{"formula": "Si(100)-(2×1), with one NH2 and one H on each dimer, and every NH2 on the same side of the row", "case": "Si atom (bonded to 2 H and 2 I, and to N of the surface) of intact adsorbed SiH2I2, coverage 0.85 per nm²", "xc": "PBEsol ΔSCF on r2SCAN+rVV10 geometries", "remark": "its lab check passed, but had no case like this; at best metastable, as a reacted form is lower", "E_B(Si 2p3/2) (adsorbate-free surface E_vac = 0, calibrated to one experimental line) [eV]": 105.38, "Si 2p3/2 relative binding energy (substrate line set to zero) [eV]": 1.99}
{"formula": "buckled-dimer Si0.5Ge0.5(100)p(2×2) surface without adsorbates", "case": "surface Si atom (bonded to Si and 2 Ge, and to Cl of the adsorbate; 0.6 Å below the adsorbate-free surface's top heavy atom) beside intact adsorbed AlCl3, coverage 0.82 × 10¹⁴ cm⁻²", "xc": "PBEsol ΔSCF on r2SCAN+rVV10 geometries", "remark": "its lab check passed, but had no case like this; one random arrangement of the alloy", "E_B(Si 2p3/2) (adsorbate-free surface E_vac = 0, calibrated to one experimental line) [eV]": 104.93, "Si 2p3/2 relative binding energy (substrate line set to zero) [eV]": 0.63}
{"formula": "bare (10-10) β-Si3N4", "case": "surface Si atom (bonded to 3 N, and to Cl of the adsorbate; 0.4 Å above the adsorbate-free surface's top heavy atom) beside reacted SiMe3Cl (split into C3H9Si (on N) and Cl (on Si)), coverage 0.76 × 10¹⁴ cm⁻²", "xc": "HSE06 ΔSCF on r2SCAN+rVV10 geometries", "remark": "its lab check passed, but had no case like this; other products may be lower", "E_B(Si 2p3/2) (adsorbate-free surface E_vac = 0, calibrated to one experimental line) [eV]": 108.11, "Si 2p3/2 relative binding energy (substrate line set to zero) [eV]": 0.67}